Task: estimate the PBEsol+DMFT result for CuCo₃CaB (#191) (+1.5% biaxial strain in the (0001) plane).
Answer: largest paramagnetic-state d-shell local moment at long times 0.546 μ_B, maximum instantaneous local moment of a d shell 1.464 μ_B and m*/m_band 2.007

Task: estimate the PBEsol+DMFT result for MnCa₂O₄ (#139) (remark: not the ground state).
Answer: largest paramagnetic-state d-shell local moment at long times 2.887 μ_B and maximum instantaneous local moment of a d shell 3.097 μ_B

Q: What does PBEsol+DMFT give for LaMnSbO6 (P312) (+2% biaxial strain in the (0001) plane)?
A: The largest paramagnetic-state d-shell local moment at long times is 2.991 μ_B and the maximum instantaneous local moment of a d shell is 3.189 μ_B.

Q: What does PBEsol+DMFT give for Ni₂Co₃Ru₃ (#71)?
A: The largest paramagnetic-state d-shell local moment at long times is 0.545 μ_B, the maximum instantaneous local moment of a d shell is 1.579 μ_B and the m*/m_band is 1.638.

Q: What does PBEsol+DMFT give for RuOs₃Ta₁₂ (#139)?
A: The largest paramagnetic-state d-shell local moment at long times is 0.067 μ_B, the maximum instantaneous local moment of a d shell is 1.511 μ_B and the m*/m_band is 1.016.

Q: What does PBEsol+DMFT give for VN₄ (#2) (remark: not the ground state)?
A: The largest paramagnetic-state d-shell local moment at long times is 2.534 μ_B and the maximum instantaneous local moment of a d shell is 2.791 μ_B.

Q: What does PBEsol+DMFT give for TiTa₃C₂Ge₂ (#156)?
A: The largest paramagnetic-state d-shell local moment at long times is 0.104 μ_B, the maximum instantaneous local moment of a d shell is 1.563 μ_B and the m*/m_band is 1.037.

Q: What does PBEsol+DMFT give for MnFe₅GeGa (#38) (+0.5% uniaxial strain along [010])?
A: The largest paramagnetic-state d-shell local moment at long times is 2.164 μ_B and the maximum instantaneous local moment of a d shell is 2.763 μ_B.